Calculated properties

1. *Mo(PF3)6 → *Mo(PF3)5 + *PF3 on the Si-terminated (110) facet of Mo5Si3: rev-vdW-DF2 length of the breaking Mo-P bond in the transition state 3.77 angstrom, magnitude of the imaginary vibrational wavenumber at the saddle point, slab kept rigid 37 cm^-1, net Bader charge on the adsorbate in the activated complex -0.21 e, ΔZPE‡ (forward) -0.05 eV
2. MoP(PF3)2* → Mo(PF3)2* + P* on the Mo/N-terminated β-Mo2N(001) surface: rev-vdW-DF2 (remark: the saddle has no imaginary mode on a rigid slab) length of the breaking Mo-P bond in the transition state 2.79 angstrom, net Bader charge on the adsorbate in the activated complex -1.21 e, ΔZPE‡ (forward) -0.02 eV